- TiWPd2Si4 [P4/mmm], Cd substituting for Pd (14-fold site), 1 in 8: rev-vdW-DF2 density of states within about 0.4 eV of the Fermi energy 0.453 states/eV per atom
- Hf$_{2}$ZrSn$_{3}$Se$_{12}$, 2D slab: GGA-PBEsol density of states within about 0.4 eV of the Fermi energy 0.223 states/eV per atom
- Ti$_{2}$CSn MAX phase, (0001) biaxial strain ε$_{∥}$ = +1.6%, ordered-cell indexing: GGA-PBE density of states within about 0.4 eV of the Fermi energy 0.479 states/eV per atom
- TaNb$_{3}$C$_{3}$ [R3m]: r²SCAN density of states within about 0.4 eV of the Fermi energy 0.327 states/eV per atom
- HfZr$_{3}$CN$_{3}$ [P3m1], substitutional O on the N site (next to 1 C, 3 Hf, 1 N and 3 Zr), 16.7% O substitution: WC density of states within about 0.4 eV of the Fermi energy 0.260 states/eV per atom
- TiV$_{2}$H$_{4}$ [I4$_{1}$/a]: GGA-PBE density of states within about 0.4 eV of the Fermi energy 0.546 states/eV per atom
- K$_{2}$NO$_{8}$I [I$\bar{4}$m2]: LDA (remark: doubtful: the average over energy may be far from the value at the Fermi level itself, and can even change the other way) density of states within about 0.4 eV of the Fermi energy 0.619 states/eV per atom
- Ti2CN [P-1], neutral C vacancy, 32-atom cell: GGA-PBEsol density of states within about 0.4 eV of the Fermi energy 0.312 states/eV per atom